Computed values

formula, symmetry, case, measured, method, remark, result
Ge5SSeTe3, Cm, "(010) surface, 8.2 Å film", -, DFT (PBE), -, E_vac − E_VBM 4.88 eV
YSbO₄, P2/c, -, -, DFT (PBE), -, E_f -2.37 eV per atom
Ti₃Co, Pm-3m, -, -, MEAM (force field), doubtful: the cell is unstable against strain in DFT, arithmetic mean of the Voigt and Reuss shear moduli 61.28 GPa; Hill-averaged Young's modulus 159.4 GPa; Voigt-Reuss-Hill Poisson ratio ν_VRH 0.300; polycrystalline longitudinal sound velocity 6.165 km s⁻¹; vt (polycrystal) 3.293 km s⁻¹; Debye characteristic temperature from elastic data 445.3 K
Fe₃Ni₅B₄, Pm, -, -, DFT (PBE), -, E_f -0.25 eV per atom
Mg₂AgZn, Fm-3m, "Cd on the Ag site, 1/8 substitution", -, PBE+D3, -, density of states N(E) averaged over approximately EF ± 0.4 eV 0.292 states/eV per atom
As₄P₃Br₃, Cm, -, -, PBEsol+D3, -, electron effective mass m* 0.27 m_0
FeTaO4, P21/c, -, "FeTaO4 (P42/mnm): ordered moment 2.96 μB (for Fe, 77 K)", r2SCAN meta-GGA, not the ground state, largest atomic spin magnetic moment 4.161 μB
Bi₂Se₂Te, -, "neutral Te monovacancy in a sheet, 35 atoms/cell", -, rSCAN, -, E_vac − E_VBM 5.32 eV